DFT results

formula; space group; theory; remark; formation energy from the elements [eV/atom]
Sn3N4; P31c; DFT-PBE; doubtful: it includes the strain energy of another functional's geometry; 0.36
Ga3Pb2S2; R-3m; SCAN; doubtful: it includes the strain energy of another functional's geometry; 0.07
NbTa2ReTe8; P3m1; DFT (LDA); doubtful: it includes the strain energy of another functional's geometry; -0.24
KGaGeO4; P63; DFT-PBEsol; -; -1.91
Fe2Co2Pd; R3m; MACE-MPA-0 (machine-learned potential); -; 0.10
SrIr2; Fd-3m; MACE-MPA-0 (machine-learned potential); -; -0.27
RhCo; Imma; DFT-r2SCAN; doubtful: it includes the strain energy of another functional's geometry; 0.31
PtNi3SiGe3; Pm; SevenNet-l3i5 (machine-learned potential); -; -0.41
Sc3In2N5; R-3m; DFT-PBE; doubtful: it includes the strain energy of another functional's geometry; -1.03
Ca2ZrRuO6; P4/mmm; DFT-PBEsol; -; -2.49
Mg5ZrCr4O15; Pmm2; PBE+U; -; -2.40
Pb2ZrSnO6; I4mm; PW91; doubtful: it includes the strain energy of another functional's geometry; -1.95